DFT results

compound  system  theory  remark  result
substitutional Pt on the Pd site at the Pd(001)/GaAs(001) interface  impurity sheet density 1.56×10¹⁴ cm⁻²  r2SCAN  an idealized interface; this method failed its lab check on Si and Ge  E_seg (from bulk Pd) 0.02 eV; change in the conduction-band Schottky barrier with dopant segregation (doped − undoped) 0.01 eV
fluorine on an interstitial interface site of a TiGe2(010) film on Ge(001)  impurity sheet density 1.24×10¹⁴ cm⁻²  r2SCAN  another sort of site lies lower; the contact is strongly strained; an idealized interface; this method failed its lab check  E_seg (from bulk Ge) -1.59 eV; bulk-to-interface segregation energy ΔE_seg (TiGe2 bulk reference) -1.35 eV; energy to move the dopant from the germanium interior to the TiGe2 interior -0.24 eV
As_Si at the WSi2(110)/Si(001) interface  impurity sheet density 1.12×10¹⁴ cm⁻²  HSE06  a nearly equal site gives another shift; the reference site may not be converged; an idealized interface; the same calculation in r2SCAN failed its lab check  E_seg (from bulk Si) -0.85 eV; bulk-to-interface segregation energy ΔE_seg (WSi2 bulk reference) -1.42 eV; energy to move the dopant from the silicon interior to the WSi2 interior 0.57 eV
Pt substituting for Ti at the TiSi(010)/Si(110) interface  impurity sheet density 1.59×10¹⁴ cm⁻²  HSE06  another sort of site lies lower; a nearly equal site gives another shift; the contact is strongly strained; an idealized interface; the same calculation in r2SCAN failed its lab check  bulk-to-interface segregation energy ΔE_seg (TiSi bulk reference) -0.95 eV
H as an interstitial at the interface of WSi2(110) on Si(111)  1.95×10¹⁴ per cm²  HSE06  another sort of site lies lower; a nearly equal site gives another shift; the contact is strongly strained; a lone dopant may differ; an idealized interface; the same calculation in r2SCAN failed its lab check  E_seg (from bulk Si) -1.29 eV; bulk-to-interface segregation energy ΔE_seg (WSi2 bulk reference) -1.19 eV; energy to move the dopant from the silicon interior to the WSi2 interior -0.10 eV
C_Si at the NiSi(010)/Si(001) interface  impurity sheet density 1.69×10¹⁴ cm⁻²  r2SCAN  another sort of site lies lower; an idealized interface; this method failed its lab check  E_seg (from bulk Si) -0.84 eV; bulk-to-interface segregation energy ΔE_seg (NiSi bulk reference) -2.59 eV; energy to move the dopant from the silicon interior to the NiSi interior 1.76 eV; change in the conduction-band Schottky barrier with dopant segregation (doped − undoped) 0.01 eV
N substituting for Si at the type-A NiSi2(111)/Si(111) interface  impurity sheet density 1.95×10¹⁴ cm⁻²  HSE06  another sort of site lies lower; an idealized interface; the same calculation in r2SCAN failed its lab check  E_seg (from bulk Si) -0.87 eV; bulk-to-interface segregation energy ΔE_seg (NiSi2 bulk reference) -1.27 eV; energy to move the dopant from the silicon interior to the NiSi2 interior 0.40 eV; change in the conduction-band Schottky barrier with dopant segregation (doped − undoped) -0.06 eV
Mn in place of Ga or In at the interface of In0.5Ga0.5As on InP(001)  1.43×10¹⁴ per cm²  r2SCAN  -  bulk-to-interface segregation energy ΔE_seg (InP bulk reference) -0.08 eV; bulk-to-interface segregation energy ΔE_seg (In0.5Ga0.5As bulk reference) 0.05 eV; ΔE for solute transfer (bulk InP → bulk In0.5Ga0.5As) -0.13 eV
Sn substituting for Ge at the interface between GeO2 and the Ge(001) substrate  impurity sheet density 0.78×10¹⁴ cm⁻²  r2SCAN  an idealized interface; this method failed its lab check  E_seg (from bulk Ge) -0.07 eV; upward shift of the GeO2 band edges relative to germanium caused by the dopant 0.01 eV
Be dopant on the interfacial In site of the TiN(001)/InP(001) contact  impurity sheet density 1.43×10¹⁴ cm⁻²  r2SCAN  the reference site may not be converged; an idealized interface; this method failed its lab check on Si and Ge  bulk-to-interface segregation energy ΔE_seg (InP bulk reference) -0.65 eV
S in place of Si at the interface of Al(001) on Si(001)  1.69×10¹⁴ per cm²  r2SCAN  the contact is strongly strained; the reference site may not be converged; a lone dopant may differ; an idealized interface; this method failed its lab check  E_seg (from bulk Si) -2.51 eV
Na_i at the SiO2/Si(001) interface (rough interface model)  impurity sheet density 1.69×10¹⁴ cm⁻²  HSE06  an idealized interface; this method failed its lab check  E_seg (from bulk Si) -2.35 eV
fluorine on an interstitial interface site of an Er3Si5(0001) film on Si(111)  impurity sheet density 1.3×10¹⁴ cm⁻²  HSE06  an idealized interface; the same calculation in r2SCAN failed its lab check  E_seg (from bulk Si) -3.49 eV; bulk-to-interface segregation energy ΔE_seg (Er3Si5 bulk reference) -1.12 eV; energy to move the dopant from the silicon interior to the Er3Si5 interior -2.37 eV
substitutional C at the Al(001)/Si(001) interface, on the Si site  impurity sheet density 0.42×10¹⁴ cm⁻²  r2SCAN  the contact is strongly strained; an idealized interface; this method failed its lab check  E_seg (from bulk Si) -1.22 eV
Pt in place of Zr at the interface of ZrB2(0001) on GaN(0001)  2.85×10¹⁴ per cm²  r2SCAN  a lone dopant may differ; an idealized interface; this method failed its lab check on Si and Ge  bulk-to-interface segregation energy ΔE_seg (ZrB2 bulk reference) -2.82 eV
Sb in place of Si at the interface of SiO2 on Si(001), abrupt model  1.69×10¹⁴ per cm²  HSE06  a nearly equal site gives another shift; an idealized interface; this method failed its lab check  E_seg (from bulk Si) 0.17 eV